- W2MoReSe8 (P3m1, No. 156), -2.25% biaxial strain in the (10-10) plane: LDA magnetic moment 0.00 μB/atom